CoAl(110) slab with one C atom substituted at the Al site 4.1 Å below its Al/Co-terminated surface, C displaced from the lattice site after relaxation | RPBE on rescaled rev-vdW-DF2 geometries (remark: the same calculation in rev-vdW-DF2 missed its lab check on pure metals) | substitution energy of C for Al (C referenced to gas-phase CH4 minus 2 H2, Al to solid Al) 5.16 eV
dissociation of HfF(NH2)⁺ into HfF and NH2⁺ in the gas phase | ωB97M-V//ωB97X-D3(BJ) (remark: not checked against measurements) | D(0 K) 8.49 eV
reaction Ir(MeCp)(chd)* → Ir(cyclo[C(CH2)CHCHCHCH])(chd)* + H* on Ir(111) precovered with 7.4 O per nm², 1.61 nm² cell, chd: 1,3-cyclohexadiene | harmonic transition-state theory on rev-vdW-DF2 (remark: this method missed its lab check on clean surfaces' barriers; an adsorbed state may be short-lived; the barrier may be too high, as the path starts above the reactants' lowest state; may be too fast, as any rise to the separated fragments isn't counted) | log10 of the rate constant of the forward reaction in s⁻¹ at 200 °C 1.6 | log10 of the rate constant of the forward reaction in s⁻¹ at 300 °C 3.6 | log10 of the rate constant of the forward reaction in s⁻¹ at 400 °C 5.0
(0001) face of graphite, one impact of a neutral 14 eV Ar atom, projectile launched 60° from the normal, aimed to miss one top-layer carbon atom by 1.38 Å and another by 1.31 Å, 0 K substrate | RPBE molecular dynamics (remark: not checked against measurements; the slab relaxed to another structure in this functional; one trajectory, not a mean) | residual broken-bond count in the slab 0.00
fluorine incorporated in place of oxygen in the amorphous Ga2O3 network, O site, originally CN = 3 with r(O–Ga) = 1.81, 1.89, 1.90 Å | HSE06 (relaxed in HSE06) (remark: a learned potential made the glass; not checked against measurements; one site in one model) | reaction energy ΔE for V_O (charge 0) + ½F2 → filled site (charge +1) with EF at the conduction band minimum (negative if favourable) -3.18 eV | reaction energy ΔE for V_O (charge +2) + ½F2 → filled site (charge +1) with EF at the conduction band minimum (negative if favourable) -6.27 eV
amorphous InGaZnO4 of low density (5.24 g/cm³), O vacancy holding one H (charge 0; as H on metal; the missing O was bonded to 2 Ga and 2 Zn; nearest metals Ga at 1.7 Å, Zn at 2.5 Å, Ga at 2.9 Å, In at 3.3 Å and Zn at 3.5 Å) | HSE06 on r2SCAN geometries (remark: not checked against measurements; a learned potential made the glass; this form is never the stable one in HSE06) | square root of the second central moment of the full EPR spectrum due to In, Ga and H hyperfine interactions 602.5 mT | standard deviation of the full EPR spectrum due to In, Ga and H hyperfine splittings excluding the largest-contributing nucleus 8.6 mT | spin-density participation ratio normalised to a cell of about 170 atoms 0.022
atomic F adsorbate on the Rh(111) slab, F areal density 1.8 nm⁻², minimum-energy site | rev-vdW-DF2 | greatest distance moved by a host atom 0.05 Å | host-lattice strain energy 0.07 eV
amorphous oxide with a metal composition of In:Ga:Zn = 1:3:2, O atom (bonded to 1 In and 2 Ga; 2.55 Å from the defect) at an O vacancy holding one H (charge -1; as H on metal; the missing O was bonded to 1 In, 1 Ga and 1 Zn; nearest metals Zn at 1.5 Å, Ga at 1.6 Å, In at 2.4 Å, Ga at 3.1 Å and Zn at 3.3 Å) | r2SCAN meta-GGA (remark: such values missed their lab check; a learned potential made the glass; the structure isn't a minimum in HSE06; metals trap two of the electrons, and in HSE06 such forms are almost never as stable as charge +1) | oxygen-17 quadrupolar coupling C_Q 5.37 MHz | EFG tensor asymmetry 0.68
ordered Hf0.5Zr0.5O2 (space group Pc, No. 7), copper replacing hafnium (Cu_Hf), polar orthorhombic phase, Hf and Zr in alternate (001) planes, charge -1, spin 1, about C1 symmetry, nucleus: O with 2 Zr at 2.07 to 2.17 Å and 1 Hf at 2.15 Å, 2.44 Å from the atom with the most spin | HSE06 hybrid DFT | isotropic hyperfine interaction with the oxygen-17 nucleus -6.09 MHz | axial component of the ¹⁷O hyperfine tensor, (A∥ − A_iso)/2 -3.72 MHz | e²qQ/h for ¹⁷O -1.70 MHz | asymmetry parameter of the electric-field-gradient (EFG) tensor 0.44 | integrated spin magnetization in the atom's Voronoi volume 0.041 electrons | atomic s spin population ρs (PAW sphere) 0.002 electrons
dissociation of [Cd(H2PO4)(H2O)5]⁺ into [Cd(HPO4)(H2O)5] and H⁺ in aqueous solution, ligand, in any protonation state: phosphate | ωB97M-V/SMD//B3LYP-D4 with 12 explicit outer waters plus a DLPNO-CCSD(T) correction found without them (remark: the same calculation in ωB97M-V/SMD missed its lab check; the method's mean absolute error on like measurements is 1.9 log units) | acid dissociation constant (pKa) at 25 °C 5.1
Mo(110) (clean surface), reaction Mo(PhEt)2 → C16H19Mo* + H* (by C-H scission; Mo(PhEt)2 = bis(ethylbenzene)molybdenum) at a full inhibitor layer of aniline (bound by aniline → C6H6N* + ½ H2; 2.6 per nm²), 1.54 nm² periodic slab, gas held at 10 Pa | transition-state theory on optB88-vdW//r2SCAN+rVV10 (remark: not checked against measurements; a spectator ligand has slipped on or left its metal; an unconfirmed saddle; the inhibitors move aside, over an unknown barrier; with estimated vibrations) | Ea(from adsorbed state, 250 °C) in the Arrhenius rate law 2.16 eV | log k (base 10, k in s⁻¹) for the surface reaction from the adsorbed state at 250 °C -8.4
clean GaAs(111)B-(2×2) surface, reaction InCH3(g) → InCH3* (adsorption of a growth species), 1.66 nm² surface cell | HSE06-D3(BJ)//r2SCAN+rVV10 (remark: not checked against measurements; a bond of the slab itself opens) | adsorbate binding energy Eb (negative if bound) -2.00 eV
gas-phase formation of the bare Rh⁺ ion via e⁻ + Rh(PF3) → Rh⁺ + PF3 + 2e⁻ | CCSD(T)//ωB97X-D3(BJ) (remark: not checked against measurements; an atom's spin-orbit lowering may be too small) | thermochemical onset at 0 K 9.67 eV
zinc-blende Si0.5Ge0.5, zinc interstitial defect (Zn_i), ordered alloy, lowest-energy configuration along the migration path | GGA-PBEsol (remark: not checked against measurements) | relaxation volume ΔV_rel of the 0 charge state 12.7 Å3
hcp Co (space group P63/mmc), Be on Co's site | GGA-PBEsol (remark: the same calculation in RPBE missed its lab check) | P_min, lowest principal value of the elastic dipole tensor Pij (P > 0 for expansion) -3.9 eV | intermediate eigenvalue of the elastic dipole tensor (positive for lattice expansion) -3.9 eV | largest eigenvalue of the defect force-dipole tensor (positive when the defect expands the lattice) -3.8 eV
alpha-quartz SiO2 (space group P3221, No. 154), tin replacing silicon paired with a fluorine interstitial defect (Sn_Si–F_i), q = 0, S = 1/2, approximately C1 symmetry | DD-PBE0 on HSE06 geometries (remark: HSE06, which gave the structure, may spread the hole too far) | sum of F atomic spin populations 0.22 electrons | sum of O atomic spin populations 0.80 electrons | sum of Si atomic spin populations 0.00 electrons | sum of Sn atomic spin populations -0.01 electrons
the gas-phase protolysis Mo(CH2CHCH2)Cp(CO)2 + HI → Mo(CH2CHCH2)I(CO)2 + CpH | PBE0-D3(BJ)//ωB97X-D3(BJ) (remark: the same calculation in ωB97M-V missed its lab check on activation energies; DFT didn't confirm the whole path; the saddle lies below the separated products; part of the path wasn't followed, so the barrier may be higher) | Δ‡H at 298 K referenced to the separated reactants (singlet reaction path) 75.2 kJ mol⁻¹
gaseous Ru(PhEt), name: (ethylbenzene)ruthenium | r2SCAN-D4//ωB97X-D3(BJ) (remark: not checked against measurements) | IE_v 6.16 eV | adiabatic ionization energy (AIE) 6.11 eV | EA_v 0.61 eV | adiabatic electron affinity (EA_a) 0.66 eV | anion vertical detachment energy 0.62 eV
a-In2O3 with interstitial O, site relaxing to a peroxide at q = 0, d(O–In) = 2.12, 2.20 Å on the first O and 2.17, 2.21 Å on the second, EF = E_CBM, μ_O = ½E(O2) | HSE06 (relaxed in HSE06) (remark: a learned potential made the glass; not checked against measurements, and a related check on crystals missed; one site in one model) | E_f (q = 0) 0.93 eV | E_f (q = -1) 1.07 eV | E_f (q = -2) 0.45 eV
H-Si(100) surface (2×1, 1 H on each dimer atom), etch step (*Si)2(*SiH)CF + HF(g) → (*Si)2CHF + *SiHF (HF breaking the C-Si dimer bond; C in place of the reacting Si atom), 1.18 nm² surface cell | r2SCAN+rVV10 (remark: this method missed its lab check on barriers) | forward barrier from the adsorbed state 1.64 eV | transition state energy ETS referenced to the free reactants 1.32 eV | back-reaction barrier 3.54 eV
freestanding anatase (I41/amd) TiO2 (110) slab with 8 cation layers, unpassivated | r2SCAN+rVV10 (remark: not checked against measurements) | mean bond length in cation plane 1 from each surface, averaged over both sides 1.811 Å | mean bond length in cation plane 2 from each surface, averaged over both sides 1.956 Å | mean bond length in cation plane 3 from each surface, averaged over both sides 1.929 Å | mean bond length in cation plane 4 from each surface, averaged over both sides 1.945 Å
W(110), with half a layer of O in threefold hollows (2×1), butanethiol adsorbed, 1.13 nm² cell | optB88-vdW//r2SCAN+rVV10 (remark: not checked against measurements) | adsorption energy for molecular (undissociated) adsorption, negative if favourable -1.33 eV
amorphous oxide with a metal composition of In:Ga:Zn = 2:1:1, In atom (bonded to 5 O at 2.04 to 2.21 Å), non-defective cell, melt-quench realization 4 | LAK on r2SCAN geometries (remark: such values missed their lab check, which had only other elements; a learned potential made the glass) | ¹¹⁵In C_Q 240 MHz
splitting of surface-bound MoNF2 into surface-bound MoF2 and one nitrogen adatom on the (001) face of beta-Mo2N terminated by molybdenum and nitrogen | r2SCAN+rVV10//rev-vdW-DF2 (remark: the same calculation in rev-vdW-DF2 missed its lab check; the saddle has no imaginary mode on a rigid slab; the barrier may be too low, as DFT didn't follow the whole path) | ETS − EIS, with the adsorbed reactant as initial state 1.29 eV